DFT results

At the DFT (r2SCAN) level, a Zn atom (neighbours O at 1.94, 1.96, 2.00 and 2.21 Å; nearest metal Ga at 3.08 Å; 2.61 Å from the defect) at interstitial H (charge +1; as a hydroxyl; nearest metals Zn at 2.6 Å, In at 2.6 Å, In at 2.7 Å, Ga at 3.3 Å and Ga at 3.6 Å) in InGaZnO₄ (amorphous, low density, 4.75 g/cm³) (remark: not checked against measurements; a learned potential made the glass; includes a lasting rearrangement of the glass; without the cell's charged background, about 0.2 eV higher per unit of positive charge; with the core hole its sign may differ) shows an initial-state Zn 1s binding-energy shift (relative to its element's mean in the defect-free film) of 0.27 eV and an initial-state Zn 1s binding-energy shift (relative to the same atom without the defect) of 0.44 eV.